{"compound": "monoclinic ordered Ba0.5Sr0.5Cu3Si", "space_group": "P21/m, No. 11", "system": "2 + 2 superlattice", "method": "DFT-PBEsol", "density of states within about 0.4 eV of the Fermi level [states/eV per atom]": 0.436}
{"compound": "monoclinic TaNiPt", "space_group": "C2/m, No. 12", "system": "2 + 2 superlattice", "method": "DFT (r2SCAN)", "density of states within about 0.4 eV of the Fermi level [states/eV per atom]": 0.406}
{"compound": "NbSeS", "space_group": "R-3m", "system": "4 + 4 superlattice", "method": "GFN1-xTB (tight binding)", "density of states within about 0.4 eV of the Fermi level [states/eV per atom]": 1.094}
{"compound": "rhombohedral perovskite LaCuO3", "method": "MS-PBEl", "density of states within about 0.4 eV of the Fermi level [states/eV per atom]": 0.242}
{"compound": "C15 NbCr2", "method": "AM05", "density of states within about 0.4 eV of the Fermi level [states/eV per atom]": 1.143}
{"compound": "tetragonal Pt2Ni", "space_group": "I4/mmm, No. 139", "method": "WC", "density of states within about 0.4 eV of the Fermi level [states/eV per atom]": 1.441, "spin polarisation near the Fermi level [%]": -27.76, "largest spin moment on one atom [μB]": 0.782}
{"compound": "orthorhombic La4Au3Ga", "space_group": "Pmm2, No. 25", "method": "DFT (r2SCAN)", "density of states within about 0.4 eV of the Fermi level [states/eV per atom]": 0.895}
{"compound": "orthorhombic Mn2CoNi", "space_group": "Cmmm, No. 65", "method": "DFT (r2SCAN)", "density of states within about 0.4 eV of the Fermi level [states/eV per atom]": 1.124, "spin polarisation near the Fermi level [%]": 2.44, "largest spin moment on one atom [μB]": 3.176}